VMnFeMg (P4/nmm) | r²SCAN+rVV10 (remark: doubtful) | density of states N(E) averaged over approximately E<sub>F</sub> ± 0.4 eV: 0.669 states/eV per atom | DOS spin polarization near E<sub>F</sub>: -19.91 % | largest local magnetic moment (spin contribution): 3.623 μB | energy relative to the F-43m ordering: -31.55 meV per atom
AgMg<sub>5</sub> (I4/mcm), at the lattice parameters of AgIn<sub>5</sub> | DFT-PBEsol | calculated energy band gap: 0.00 eV
Mg2MoInO6 (R3), +2% biaxial strain in the (0001) plane | PBEsol+U | largest local magnetic moment (spin contribution): 1.060 μB
Ta<sub>6</sub>PtAl<sub>2</sub> (P-62m) | MACE-MPA-0 (machine-learned potential) | G<sub>H</sub>: 57.23 GPa | VRH-averaged elastic modulus E: 157.6 GPa | second-order elastic constant C<sub>11</sub>: 291.4 GPa | second-order elastic constant C<sub>12</sub>: 164.5 GPa | second-order elastic constant C<sub>13</sub>: 191.8 GPa | second-order elastic constant C<sub>33</sub>: 241.8 GPa